- Ru(0001)-p(2×2)-O (θ = 1/4, hcp sites), surface Ru atom (bonded to O and 9 Ru, and to N of the adsorbate; 0.9 Å below the adsorbate-free surface's top heavy atom; one of 2 alike) beside intact adsorbed Hf(NEtMe)4, at a coverage of 0.57/nm²: PBEsol ΔSCF on r²SCAN+rVV10 geometries (remark: its lab check passed, but had no case like this) BE(Ru 3d5/2) relative to the Fermi edge with single-line experimental calibration 280.14 eV, ΔE$_{B}$(Ru 3d5/2) relative to the substrate line 0.14 eV